gallium tantalum oxide GaTaO$_{4}$ (space group #65), element: Ta / r2SCAN, harmonic / 1D u$_{rms}$(Ta) at 298 K (r2SCAN): 0.068 Å